DFT results

## thermal ALD Ru on Ru(0001), pulse sequence RuCl4 → HI → H2, doses: 10 Pa for 2 s then 100 Pa for 10 s then 100 Pa for 10 s, with 5 s purges
a mean-field microkinetic model on RPBE//rev-vdW-DF2 (worse than guessing on published processes) results
remark: this model missed its lab check
lower limit of the ALD temperature window (scanned from 50 to 400 °C): 200 °C
upper bound of the ALD temperature window, 50–400 °C scan: 400 °C

## Mo thermal ALD on Mo(110) with Mo(C6H6)(CO)3 as the precursor and O2 as the co-reactant, doses: 10 Pa for 2 s then 100 Pa for 10 s, with 5 s purges
a mean-field microkinetic model on RPBE//rev-vdW-DF2 (worse than guessing on published processes) results
remark: this model missed its lab check; the model has no sink for the precursor's carbon, so any that stays limits growth; saturation is unsure, as dense layers rebuild the surface; near this end, growth that counts as self-limited may still rise with the dose
lower limit of the ALD temperature window (scanned from 50 to 400 °C): 175 °C